DFT results

Task: estimate the r²SCAN with HSE06 band edges result for an O vacancy defect (Vac(O)) in ordered Mg0.75Zn0.25O (#215) (remark: further charges may be stable).
Answer: number of unpaired electrons (q = +2) 0.00, number of unpaired electrons (q = +1) 1 and number of unpaired electrons (q = 0) 0.00

Task: estimate the r²SCAN result for the BaGe2F6 (11-1) surface (#15) (top layer F, then F (out of GeF), Ge (out of GeF) and F).
Answer: shift of the outer F atoms toward the vacuum, relative to the slab midplane -1.00 Å

Task: estimate the r²SCAN result for the (100) surface of Sr2Fe3O3Se2 (Pbam) (ending in O over Fe and SrSe).
Answer: site-projected magnetic moment of the outermost Fe atoms 3.18 μ_B

Q: What does r²SCAN with HSE06 band edges give for an O vacancy defect (Vac(O)) in Sr3Ta6Si4O26 (#189) (defect at 3f (0.78, 0, 0), synthesis conditions under which it forms most readily) (remark: further charges may be stable)?
A: The defect formation energy at mid-gap is -2.02 eV.

Task: estimate the HSE06 result for the (201) surface of C6H8CdI2N4 (C2/c) (ending in H over H (out of NH), C, C, half a plane of I, C, N (out of NH), H and N, from the bulk band edges).
Answer: electron affinity χ 1.50 eV

Q: What does r²SCAN+rVV10 give for the ordered Hg0.5Cd0.5S (100) surface (#31) (top layer HgCdS2, then HgCdS2)?
A: The shift of the outer Hg atoms toward the vacuum, relative to the slab midplane is -0.20 Å, the shift of the outer Cd atoms toward the vacuum, relative to the slab midplane is -0.59 Å and the shift of the outer S atoms toward the vacuum, relative to the slab midplane is 0.10 Å.

Task: estimate the r²SCAN+U result for the CaCu3Co4O12 (110) surface (#204) (top layer 2 O, then O).
Answer: average surface energy 1.22 J m-2 and average isotropic surface stress (positive = tensile) 0.8 N/m

Task: estimate the r²SCAN with HSE06 band edges result for a Bi vacancy defect (Vac(Bi)) in YBiO3 (#161) (at the defect's most favorable μ limit).
Answer: defect formation energy at mid-gap 0.26 eV

Q: What does r²SCAN give for the Heusler Ni2NbAl (111) surface (top layer half a plane of Al, then Ni)?
A: The surface energy per unit area is 2.22 J m-2.

Task: estimate the r²SCAN with HSE06 band edges result for Si on Sn's site in Zn2SnSiAs4 (I-4) (in the growth that favours it most).
Answer: defect formation energy at mid-gap 0.11 eV

Q: What does r²SCAN+rVV10 give for a dilute Sb solute in orthorhombic PdSe2 (Pbca) (remark: it replaces Se)?
A: The heat of solution ΔH_sol at the solubility limit is 0.53 eV and the ΔV is 2.0 Å³ per solute atom.

Task: estimate the r²SCAN result for a neutral P vacancy in β-Li3PO4 (Pmn21) (P-rich).
Answer: energy of formation 14.12 eV

Q: What does HSE06 give for the (101) surface of RbF·H2O (Pnma) (ending in F over RbH2, from the bulk band edges)?
A: The electron affinity χ is 0.83 eV.

Task: estimate the r²SCAN+U result for the Mn2Nb2O7 (010) surface (#12) (top layer Mn, then 2 O).
Answer: direction-averaged surface stress (tensile positive) 0.8 N/m

Q: What does RPA+ on r²SCAN's orbitals give for diffusion of interstitial vanadium in zinc oxide (wurtzite, +2 charge state, unpaired electrons: 3) (remark: In r2SCAN a form with the displaced host atom further from the guest, or the host further rearranged, lies up to 0.2 eV below the lowest compact form; At the lowest form or the saddle a carrier is only weakly bound, and spreads over much of the supercell; r2SCAN's gap at that k-point is only 0.20 eV in one structure, and the RPA is unsure at small gaps; r2SCAN's own value at that k-point differs by 0.65 eV from that with the cell's usual sampling, so the defect's levels disperse or its state differs; this method missed its lab check)?
A: The (0 0 1) in-plane migration barrier is 0.82 eV.

Q: What does DD-RSH-CAM give for Sb replacing Sn (Sb(Sn)) in Cd2SnSiAs4 (#82)?
A: The ε(0/+) − Ev is 0.98 eV and the Ec − ε(0/+) is 0.00 eV.

Q: What does r²SCAN+rVV10 give for the (101) surface of BaS3 (P-421m) (ending in S over Ba, from the bulk band edges)?
A: The electron affinity χ is 2.92 eV.

Q: What does r²SCAN give for the Ba2BiIrO6 (111) surface (#2) (top layer half a plane of Bi, then Ba)?
A: The direction-averaged surface stress (tensile positive) is 1.7 N/m.

Q: What does r²SCAN+rVV10 with HSE06 band edges give for Mn on Cd's site in Cd4Te3Se (Pmm2) (site 1a at 0 0 0) (remark: further charges may be stable)?
A: The number of unpaired electrons (q = 0) is 5.

Task: estimate the r²SCAN result for the Sc3Mg4Al (013) surface (#71) (top layer half a plane of Al, then Mg).
Answer: direction-averaged surface stress (tensile positive) 1.5 N/m

Task: estimate the r²SCAN with HSE06 band edges result for a Sn antisite on the S site (Sn(S)) in La2SnS5 (#55) (at (0.19, 0.07, 0), Wyckoff 4g, synthesis conditions most conducive to this defect) (remark: further charges may be stable).
Answer: defect formation energy at mid-gap 1.39 eV

Task: estimate the r²SCAN+rVV10 with HSE06 band edges result for Sr replacing Ag (Sr(Ag)) in AgIn2SbTe2 (#36).
Answer: ε(0/+) − Ev 0.47 eV and Ec − ε(0/+) 0.01 eV

Task: estimate the r²SCAN result for the natisite-type Na2TiGeO5 (100) surface (top layer half a plane of Na, then O).
Answer: shift of the outer Na atoms toward the vacuum, relative to the slab midplane -0.08 Å

Q: What does HSE06 give for an O–H defect pair (O(As)–H(i)) in zinc-blende gallium arsenide?
A: The complex binding energy ((O(As)-H(i)) (q = +2) formed from O(As) (q = +1) + H(i) (q = +1), positive if bound) is 0.86 eV and the complex binding energy ((O(As)-H(i)) (q = 0) formed from O(As) (q = +1) + H(i) (q = -1), positive if bound) is 1.91 eV.